Computed values

## NH$_{3}$* → NH$_{2}$* + H* on Mo(110) precovered with 2.9 (CH$_{3}$)$_{3}$CN/nm², 1.75 nm² cell
harmonic transition-state theory on r²SCAN+rVV10//rev-vdW-DF2 results
remark: the same calculation in rev-vdW-DF2 missed its lab check on clean surfaces' barriers
lg(k$_{fwd}$/s⁻¹) at 200 °C: 6.9
lg(k$_{fwd}$/s⁻¹) at 300 °C: 7.9
lg(k$_{fwd}$/s⁻¹) at 400 °C: 8.6
log10 of the reverse reaction rate per site in s⁻¹ at unit coverages and 300 °C: -2.0

## reaction Ru(EtCp)(dmpd)* + O* → Ru(CH3C(CH)CHC(CH2)CH3)(EtCp)* + OH* on Ru(0001), dmpd: 2,4-dimethylpentadienyl
harmonic transition-state theory on r²SCAN+rVV10//rev-vdW-DF2 results
remark: the same calculation in rev-vdW-DF2 missed its lab check on barriers; an adsorbed state has a lower form, perhaps behind a barrier
log10 of the site-normalized forward rate constant in s⁻¹ at unit coverages, 200 °C: 1.8
log10 of the site-normalized forward rate constant in s⁻¹ at unit coverages, 300 °C: 3.8
log10 of the site-normalized forward rate constant in s⁻¹ at unit coverages, 400 °C: 5.2